First-principles data

Q: What does PBE+D3(BJ) give for a sheet of Zn2AsBr [R3m] (3 layers)?
A: The calculated Eg is 0.00 eV.

Task: estimate the HSE06@PBE result for orthorhombic Ga₂BAs₃ [Cmc2₁, No. 36].
Answer: calculated Eg 1.38 eV

Q: What does HSE06@PBE give for beta-RuP₄?
A: The calculated Eg is 1.95 eV.
In the lab, it shows a band gap of 0.64 eV (h, triclinic, powder, 400 to 550 K, thermal gap, twice the resistivity activation energy, resistivity vs temperature).

Q: What does HSE06@PBE give for the (11-20) face of trigonal K₂PtC₂ [P-3m1, No. 164] (10.4 Å thin film)?
A: The calculated Eg is 1.45 eV.

Q: What does DFT-r2SCAN give for tetragonal TaPO₅ [P4/nmm, No. 129]?
A: The calculated Eg is 4.41 eV.

Q: What does HSE06@PBE give for the (1 1 0) face of cubic CaSO₄ [F-43m, No. 216] (6.0 Å thin film)?
A: The calculated Eg is 6.83 eV.

Q: What does DFT (LDA) give for the (110) surface of zinc-blende GaP [F-43m] (3.9 Å film)?
A: The calculated Eg is 1.79 eV.
When bulk GaP (sphalerite, F-43m) is measured, the band gap is 2.24 eV (298 K).

Task: estimate the DFT-PBEsol result for cubic Cu₂O [Pn-3m, No. 224].
Answer: calculated Eg 0.45 eV
In experiments on Cu2O (Pn-3m), the band gap is 2.02 eV.